DFT results

Ba(IO3)2·H2O in P-1 by DFT-r2SCAN → theoretical VBM–CBM gap 4.2 eV
Al4 Bi1 Cu2 in I4/mmm by DFT-r2SCAN → formation enthalpy -0.1 eV atom⁻¹
ordered Ge0.9375Si0.0625 in F-43m by DFT-r2SCAN → formation enthalpy 0.0 eV atom⁻¹
Nb4 O7 Ta6 in P4/mmm by DFT-r2SCAN → B0 254 GPa
As2 Ge1 Ra1 in I-42d by HSE06+D3 → formation enthalpy -0.6 eV atom⁻¹
Zr4Ti5As2 in Pbam by DFT (LDA) → formation enthalpy -0.5 eV atom⁻¹
HfZrCu in Fmmm, (101) surface by DFT-r2SCAN → E_vac − EF 3.8 eV
Ga1 Pt1 Ta1 in Cmcm by DFT-r2SCAN → formation enthalpy -0.5 eV atom⁻¹
Ga12 Hg1 P4 Rb4 Sb6 in I-43m by DFT-HSE06 → theoretical VBM–CBM gap 1.2 eV
Al1 Fe4 Ge1 in C2/m by DFT-r2SCAN → volume per atom 12 Å³/atom
CaPt3O6 in Cmmm, temperature: 300 by DFT-r2SCAN → phonon thermal conductivity along the c axis at room temperature from r2SCAN Boltzmann transport calculations 50.28 W m-1 K-1
tetragonal bismuth oxyiodide in P4/nmm, wavelength: 430, thickness: 400, diameter: 20, bias: 0.8, gap: HSE06, bands: semilocal by HSE06, with r2SCAN's spin-orbit correction → theoretical energy gap of the photodiode's absorbing layer 1.89 eV
Ca1 Li1 O1 in P4_2/mmc by DFT-r2SCAN → maximum magnetic moment on an individual atom 0.10 μB, magnetisation μ0M 0.22 T, absolute value of the spin polarization at EF 49 %
Cd1 Sb3 Zn2 in P2_1/c by DFT-r2SCAN → magnetization M 0.0 μ_B/atom
B2 Ir2 Nb1 in Cc by DFT-r2SCAN → density 14.36 g cm⁻³, signed distance to the hull of all other phases (positive above) 49 meV/atom, cohesive energy (E_coh) 7.15 eV atom⁻¹, total density of states (TDOS) at EF 0.38 per eV per atom
S5 Se1 Zr3 in Cm by r2SCAN+rVV10 → density 4.17 g cm⁻³, cohesive energy (E_coh) 5.65 eV atom⁻¹